According to PBEsol on HSE06 geometries, the N–Au complex (NSi–AuSi) in c-Si (charge 0, spin 1, about C3v symmetry, nucleus: Si with 3 Si at 2.34 Å and 1 Au at 2.41 Å, 2.41 Å from the atom with the most spin, mean of 3 alike) (remark: the ground state is unsure) has a net spin within the atom's Voronoi cell of 0.211 electrons.
At the r²SCAN on HSE06 geometries level, the F–Sn complex (F_{i}–Sn_{Si}) in alpha-quartz SiO2 (charge 0, spin 1/2, about C1 symmetry, nucleus: Si with 4 O at 1.59 to 1.68 Å, 1.68 Å from the atom with the most spin) (remark: HSE06, which gave the structure, may spread the hole too far) shows a net spin within the atom's Voronoi cell of -0.004 electrons.
According to r²SCAN on HSE06 geometries, the H–Ge complex (H_{i}–Ge_{Si}) in 4H-SiC (4H polytype, charge 0, spin 1/2, on the quasi-cubic site of Si, about Cs symmetry, nucleus: Si with 4 C at 1.89 to 1.91 Å and 1 H at 1.93 Å, 1.93 Å from the atom with the most spin) (remark: this charge is never the stable one) has a net spin within the atom's Voronoi cell of 0.013 electrons.
At the DD-PBE0 on HSE06 geometries level, C substituting for O (CO) in orthorhombic HfO2 in Pca2_1 (charge -1, spin 1/2, on the O site with 4 Hf at a mean 2.18 Å, about C1 symmetry, nucleus: Hf with 6 O at 2.09 to 2.31 Å and 1 C at 2.21 Å, 2.21 Å from the atom with the most spin) (remark: the electron may be partly the host's own) shows a net spin within the atom's Voronoi cell of 0.041 electrons.